Simulation summary

When a vacancy–As defect pair (V_N–As_N) in wurtzite GaN (net spin moment: 0 μB for charge +1, 1 μB for charge 0, metastable defect configuration for charge +1) is calculated with DD-r2SCAN (remark: such values missed their lab check), the vertical emission energy if radiative (electron capture at charge +1) is 0.10 eV, the vertical photoionization energy (electron release from charge 0) is 1.66 eV, the vertical emission energy if radiative (hole capture at charge 0) is 2.03 eV and the vertical photoionization energy (hole release from charge +1) is 3.59 eV.
When a C atom (in C6H18N3Si; bonded to 3 H and N; one of 6 alike) of reacted SiH(NMe2)3 (split into C6H18N3Si (on Co and Si) and H (on Co)) on bare CoSi2(111), ending in a Si-Co-Si trilayer (coverage 0.91 per nm²) is calculated with RPBE ΔSCF on r2SCAN+rVV10 geometries (remark: not checked against measurements; other products may be lower), the core-level C 1s binding-energy shift (relative to C bonded to 3 H and N in gaseous SiH(NMe2)3, after adding the adsorbate-free surface's work function) is -0.08 eV.
We ran r2SCAN on HSE06 geometries on an O–W defect pair (O_i–W_Hf) in monoclinic HfO2 (charge -1, spin 1/2, about C1 symmetry, nucleus: O with 1 W at 2.05 Å, 2 Hf at 2.06 to 2.09 Å and 1 O at 2.33 Å, 2.05 Å from the atom with the most spin) (remark: the sign means little, as η is near 1) and found that its quadrupole coupling eQVzz/h of ¹⁷O is 3.52 MHz.
When a bilayer of GaSe-type Ga2SSe (S-Ga-Ga-Se from the bottom) on ZrS2 sliding from AbC AbbA to AbC BccB stacking (stacking written from the bottom layer up, anion sites capitalized, lattice mismatch fully accommodated by strain) is calculated with rev-vdW-DF2 (remark: not checked against measurements), the lattice constant is 3.676 Å, the change in the electrostatic potential step (vacuum above minus below) is -8.4 mV and the switchable 2D polarization (half the magnitude of the change in the vertical dipole per area) is 0.037 pC/m.
When WSi2 (I4/mmm, No. 139) (0.2 atomic percent excess silicon) is calculated with PBEsol + dilute-defect thermodynamics (remark: the same calculation in r2SCAN missed its lab check on diffusion in compounds; a lower path may exist; may not be converged with the cell's size), the effective activation energy at 300 °C of diffusion by the Si antisite-vacancy pair, formation plus migration (in the basal plane) is 5.12 eV, the effective activation energy at 300 °C of diffusion by the divacancy, formation plus migration (in the basal plane) is 6.64 eV and the effective activation energy at 300 °C of diffusion by the W interstitial, formation plus migration (in the basal plane) is 12.96 eV.
We ran r2SCAN on Ge_Zn + H near the interface of amorphous HfO2 on amorphous InGaZn4O7 (d_int = 1.7 Å (in a-InGaZn4O7, from interface #1)) (remark: one site in one model; not checked against measurements) and found that its binding energy (positive if bound) relative to a free H atom (Fermi level at the VBM of amorphous InGaZn4O7) is 4.42 eV, its binding energy (positive if bound) relative to a free H atom (Fermi level at mid-gap of amorphous InGaZn4O7) is 3.76 eV and its binding energy (positive if bound) relative to a free H atom (Fermi level at the CBM of amorphous InGaZn4O7) is 3.10 eV.
We ran ωB97M-V/SMD//B3LYP-D4 with no outer waters and a literature proton hydration energy on H⁺ release from [Bi(C4H5O6)(H2O)7]²⁺ yielding [Bi(C4H4O6)(H2O)5]⁺ + 2 H2O in water (ligand, in any protonation state: L-tartrate) (remark: this method missed its lab check; the method's mean absolute error on like measurements is 4.1 log units) and found that its pKa at 25 °C is -5.9 and its standard Gibbs energy of reaction at 25 °C is -33.7 kJ/mol.
We ran r2SCAN on La,H-codoped t-Hf0.5Zr0.5O2 (P42/nmc) with 6.25% La on the cation sublattice and 3.12% H on the anion sublattice (0 GPa, Hf15Zr15La2O62H2 quasirandom supercell, single configuration) (remark: not checked against measurements; the tetragonal cell is distorted, and is tetragonal only on average) and found that its mean optical permittivity is 4.89.
When Fe incorporated on the Hf sublattice (Fe_Hf) in zircon-type HfSiO4 (charge -1, spin 5/2, about D2d symmetry, nucleus: Hf with 8 O at 2.06 to 2.28 Å, 3.56 Å from the atom with the most spin, mean of 4 alike) is calculated with DD-PBE0 on HSE06 geometries, the net spin on the atom (in its Voronoi cell) is 0.002 electrons.
When C on Si's site near the interface of SiO2 on the polar faces of 4H-SiC (model 3) (3.2 Å into the 4H-SiC from interface 1, the Si face, (0001), of 4H-SiC against SiO2, at a site bonded to 4 C) is calculated with HSE06 (remark: one site in one model; shallow levels aren't counted), the stable charge with the Fermi level at the VBM of 4H-SiC is 1 e and the stable charge with the Fermi level at the CBM of 4H-SiC is -1 e.
When the etch step SF6(g) → 2 F (each on 2 Sr) + SF4 (on 1 Sr), where the SF4 is held only through its F, with no bond from its S to the surface (SF6 breaking its S-F bond) on pristine tetragonal SrTiO3(001) with SrO termination (surface unit cell of 1.21 nm²) is calculated with HSE06-D3(BJ)//r2SCAN+rVV10 (remark: not checked against measurements; a spin crossing wasn't calculated), the activation barrier (from the adsorbed state) is 1.03 eV, the transition-state energy (relative to the separated reactants) is 0.72 eV, the reverse barrier is 0.53 eV and the overall barrier (largest rise from any state to a later one) is 1.03 eV.
We ran r2SCAN on the 24 Zn atoms in a-InZnO (In:Zn = 2:1) (defect-free quenched configuration #8) (remark: not checked against measurements; a learned potential made the glass) and found that its mean initial-state Zn 1s binding-energy shift (of the 19 bonded to 4 O, relative to the mean of all) is 0.08 eV and its mean initial-state Zn 1s binding-energy shift (of the 5 bonded to 5 O, relative to the mean of all) is -0.29 eV.
We ran rev-vdW-DF2 on the band of the Si-N stretch of NH2 bonded to Si (one mode per cell) at the reacting site after the step N-H* + Hf(NEtMe)4 → N-Hf(NEtMe)3* + HNEtMe on (101) facet of SiO2 (α-cristobalite) terminated by NH2 at an areal density of 4.9 nm⁻² (1.6 nm² supercell) (remark: one of several forms of this termination; the product may have lower forms) and found that its mean length of the stretching bonds is 1.695 Å.
We ran r2SCAN on a S–S defect pair (S_Si–S_Si) in diamond cubic Si (spin magnetic moments of 0 and 1 μB in charge states +2 and +1, respectively) (remark: depends on the cell's size; such values missed their lab check) and found that its relaxation energy (charge +2, from the geometry of charge +1) is 0.02 eV, its Huang Rhys factor (charge +2, from the geometry of charge +1) is 0.80, its effective phonon energy (charge +2, along the +2/+1 configuration coordinate) is 25 meV, its relaxation energy (charge +1, from the geometry of charge +2) is 0.02 eV, its Huang Rhys factor (charge +1, from the geometry of charge +2) is 0.78 and its effective phonon energy (charge +1, along the +2/+1 configuration coordinate) is 24 meV.
When the gas-phase dissociative ionization e⁻ + HfBr(NMe2)2 → HfBr(NMe2) + NMe2⁺ (rearranged) + 2 e⁻ is calculated with PBE0-D3(BJ)//ωB97X-D3(BJ) (remark: not checked against measurements; the spin-orbit correction may lower a closed shell slightly too much), the thermochemical threshold energy at 0 K is 9.81 eV.
We ran rev-vdW-DF2 on an ordered monolayer of the alcohol C12H26O (R-OH → RO* + H*, R = dodecyl, H* on a surface anion) on (001) face of bare monoclinic ZrO2 (remark: not checked against measurements; the surface may rebuild to a lower form; a small difference, which magnifies errors; at one density or more, includes a rearrangement of the surface) and found that its reaction energy per added molecule (on going from 2.48 to 3.73 per nm², negative if favourable) is -2.9 eV.